DFT results

CaV₂O₆ [C2/c, No. 15], (001) slab, 5.6 Å film
functional: MS-PBEl
remark: doubtful: it includes the strain energy of another functional's geometry
surface energy: 0.40 J/m2

AuSn₄Sb₂ [C2/m, No. 12]
functional: PET-OMAD-S (machine-learned potential)
volume: 27.9 Å³/atom

ordered Si₀.₅Ge₀.₂₅Sn₀.₂₅ [P2/m, No. 10], indium incorporated on the silicon sublattice (In_Si) (next to 1 Ge and 3 Si), 1 in 16
functional: HSE
remark: doubtful: the cell isn't fully relaxed
substitution energy: 0.03 eV

Au₇AgIn₂Sn₂ [C2/m, No. 12], gallium incorporated on the tin sublattice (Ga_Sn), 1 in 4
functional: HSE
remark: doubtful: it includes the strain energy of another functional's geometry
substitution energy: 0.18 eV

CoPt₂Pd [R-3m, No. 166], (11-20) slab, 6.8 Å film
functional: GGA-PBEsol
mean distance to the nearest neighbour: 2.541 Å
distance between the film's outermost nuclei: 5.413 Å
shortest distance between two atoms: 2.377 Å

Y₂S₂Se [Immm, No. 71], (010) slab, 10.7 Å film
functional: MVS
ionization energy: 6.21 eV

YGa₃Al₂ [P-3m1, No. 164], (11-20) slab, 9.0 Å film
functional: r²SCAN
remark: doubtful
density of states within about 0.2 eV of the Fermi level: 0.595 states/eV per atom

SrAl [Cmcm], neutral Al-on-Sr antisite, 32-atom cell, Al-rich
functional: optB88-vdW
remark: doubtful: it includes the strain energy of another functional's geometry
defect formation energy: -0.06 eV

ordered InAs₀.₂₅Sb₀.₇₅ [P-1, No. 2], phosphorus incorporated on the arsenic sublattice (P_As), 1 in 4
functional: r²SCAN
density of states within about 0.4 eV of the Fermi level: 0.517 states/eV per atom

Sr₈PtBi₅ [I-4, No. 82]
functional: r²SCAN+D3(BJ)
density of states within about 0.4 eV of the Fermi level: 0.539 states/eV per atom

In5N2As2Sb [Cm], neutral As vacancy (site 2 of 2), 30-atom cell, from the pure elements
functional: HSE
remark: doubtful: it includes the strain energy of another functional's geometry
defect formation energy: 1.12 eV

MgZr₂Mo [P4/mmm, No. 123]
functional: HSE
computed band gap: 0.00 eV

WPtNi₂ [I-4m2, No. 119], (100) slab, 7.3 Å film
functional: LDA
density of states within about 0.2 eV of the Fermi level: 0.810 states/eV per atom

Hf₂MnRh [Fm-3m, No. 225], (110) slab, 9.0 Å film
functional: EV93
work function: 3.68 eV

Ti2PdAl8 [P4/mmm], Hf substituting for Ti, 1 in 8
functional: optB88-vdW
density of states within about 0.4 eV of the Fermi level: 0.468 states/eV per atom

Ga₂Al₄P₃Sb₃ [P-4m2, No. 115], neutral missing aluminum atom (V_Al) (site 2 of 2), 24-atom cell, from the pure elements
functional: r²SCAN
defect formation energy: 3.40 eV

TaMoS2Te2 [Pm]
functional: rVV10
bulk modulus: 40 GPa

NbRu₄CuAl₄ [Amm2, No. 38], (010) slab, 8.4 Å film
functional: r²SCAN+SOC
density of states within about 0.2 eV of the Fermi level: 0.442 states/eV per atom

CaZrO3 [R3c], (11-20) surface, 5.6 Å film
functional: r²SCAN
surface energy: 1.27 J/m2

MnNiS₄ [C2/m, No. 12], freestanding sheet, 2 layers
functional: PBEsol+DMFT
largest lasting moment of a d shell in the paramagnet: 2.846 μB
largest instantaneous moment of a d shell: 3.134 μB

V₈Mo₃ [C2/m, No. 12]
functional: HSE
density of states within about 0.4 eV of the Fermi level: 0.926 states/eV per atom

InHBr [C2/m, No. 12], (001) slab, 8.9 Å film
functional: GGA-PBEsol
electron affinity: 2.85 eV

InGaAl₄As₆ [P3m1, No. 156], neutral arsenic on the indium site (As_In), 48-atom cell, from the pure elements
functional: GGA-PBEsol
defect formation energy: 1.27 eV

Cd₃Zn₃S₂Se₄ [Cm, No. 8], arsenic incorporated on the sulfur sublattice (As_S) (site 2 of 2), 1 in 6
functional: PBE0
computed widest gap near the Fermi level: 1.214 eV
net spin moment of the cell: 1 μB
largest spin moment on one atom: 0.282 μB

Al3AsSb2 [P63mc], neutral Al vacancy (next to 3 As and 1 Sb), 48-atom cell
functional: r²SCAN+D4
remark: doubtful: the moment doesn't fit the electron count, so bands are partly filled on this k-mesh
computed widest gap near the Fermi level: 0.270 eV
computed gap between filled and empty levels: 0.000 eV

Mo2S3Te [C2/m], sheet, 2 layers
functional: LDA
electron affinity: 4.85 eV

W₂RuPt [I4/mmm, No. 139], neutral platinum on the tungsten site (Pt_W), 32-atom cell, from the pure elements
functional: HSE
remark: doubtful: it includes the strain energy of another functional's geometry
defect formation energy: 0.18 eV

Rb₂MgCdF₆ [P4/mmm, No. 123]
functional: r²SCANh
computed widest gap near the Fermi level: 6.406 eV
computed gap between filled and empty levels: 6.406 eV

FeCo3Al2 [P4/mmm]
functional: r²SCAN
density of states within about 0.4 eV of the Fermi level: 0.273 states/eV per atom
spin polarisation near the Fermi level: 20.37 %
largest spin moment on one atom: 2.962 μB

cristobalite-type PNO [I2₁2₁2₁, No. 24], neutral missing nitrogen atom (V_N), 48-atom cell, from the pure elements
functional: r²SCAN+rVV10
defect formation energy: 3.31 eV

AlB₂ [P6/mmm, No. 191], (11-20) slab, 7.5 Å film
functional: r²SCAN
surface energy: 2.16 J/m2

LiCa₄Sc₃ [Cmmm, No. 65]
functional: r²SCAN-L
remark: doubtful: it includes the strain energy of another functional's geometry
energy of formation: 0.25 eV/atom